Simulation summary

Formula	Symmetry	System	Method	Remark	Result
nickel(II) orthosilicate spinel	-	cadmium-for-nickel substitution (CdNi), 1 in 8	r2SCAN-L	-	total magnetization of the cell 14 μB; largest atomic spin magnetic moment 1.621 μB
Ag2Ga2PoSe3	C2	arsenic-for-selenium substitution (AsSe) (site 1 of 2), 1 in 12	GAM	doubtful	total magnetization of the cell 0.228 μB; largest atomic spin magnetic moment 0.051 μB
stannite-type Cu2GeHgS4	-	manganese-for-copper substitution (MnCu), 1 in 8	r2SCAN+rVV10	doubtful: the moment doesn't fit the electron count, so bands are partly filled on this k-mesh	total magnetization of the cell 4.519 μB; largest atomic spin magnetic moment 4.246 μB
dreyerite (bismuth orthovanadate)	-	cobalt-for-vanadium substitution (Co_{V}), 1 in 6	TM	doubtful: the moment doesn't fit the electron count, so bands are partly filled on this k-mesh	total magnetization of the cell 3.333 μB; largest atomic spin magnetic moment 2.096 μB
tetragonal lithium yttrium fluoride	-	neutral vacant yttrium site (VY), 24-atom cell	PBEsol0	-	total magnetization of the cell 3 μB; largest atomic spin magnetic moment 0.503 μB
As5Ga3In5P3	Pmm2	neutral vacant arsenic site (VAs) (site 4 of 4), 32-atom cell	LDA	doubtful	total magnetization of the cell 0.005 μB; largest atomic spin magnetic moment 0.001 μB
n = 2 Ruddlesden–Popper O7Sr3Ti2	-	phosphorus-for-titanium substitution (PTi), 1 in 8	r²SCAN	doubtful: the moment doesn't fit the electron count, so bands are partly filled on this k-mesh	total magnetization of the cell 0.778 μB; largest atomic spin magnetic moment 0.157 μB
Mo2SSe2Te	-	bromine-for-sulfur substitution (BrS) in a sheet, 25% Br	r²SCAN	-	total magnetization of the cell 1 μB; largest atomic spin magnetic moment 0.584 μB
Ga4Al3As7	P1	Pb substituting for Al (site 2 of 2), 1 in 6	GGA-PBEsol	doubtful: the moment doesn't fit the electron count, so bands are partly filled on this k-mesh	total magnetization of the cell 0.667 μB; largest atomic spin magnetic moment 0.067 μB
Zn2TiO4 (dizinc titanate)	P4_322	silver-for-zinc substitution (AgZn) (6-fold site), 1 in 8	BEEF-vdW	doubtful	total magnetization of the cell 0.252 μB; largest atomic spin magnetic moment 0.104 μB
AlMnRuTi	F-43m	molybdenum-for-manganese substitution (MoMn), 1 in 8	r²SCAN	doubtful	total magnetization of the cell 22.56 μB
Ni3Sn-type InNi3	-	cadmium-for-indium substitution (CdIn), 1 in 6	GGA-PBEsol	doubtful	total magnetization of the cell 3.75 μB
Ba2NiO6Os	Fm-3m	lanthanum-for-barium substitution (LaBa), 1 in 8	HISS	-	total magnetization of the cell 17 μB; largest atomic spin magnetic moment 1.798 μB
L12 Co3Ta	-	chromium-for-cobalt substitution (CrCo), 1 in 24	GGA-PBEsol	doubtful	total magnetization of the cell 1.611 μB
O1-nickel(IV) oxide	P-3m1	boron-for-oxygen substitution (BO), 1 in 18	PBEsol+SOC	-	total magnetization of the cell 0.995 μB; largest atomic spin magnetic moment 0.317 μB; maximum magnitude of the site-projected orbital moment 0.158 μB
wolframite-type magnesium molybdate	P2/c	rhenium-for-magnesium substitution (ReMg), 1 in 4	mBJ	-	total magnetization of the cell 1 μB; largest atomic spin magnetic moment 2.336 μB